compound  theory  remark  Gibbs adsorption energy within the harmonic approximation at 200 °C and 10 Pa [eV]  Gibbs adsorption energy within the harmonic approximation at 300 °C and 10 Pa [eV]  Gibbs adsorption energy within the harmonic approximation at 400 °C and 10 Pa [eV]
MoCl<sub>4</sub>/Mo(111)  RPBE//rev-vdW-DF2  the same calculation in rev-vdW-DF2 missed its lab check on binding energies; some starts fell apart, so it may be short-lived  -2.37  -2.09  -1.80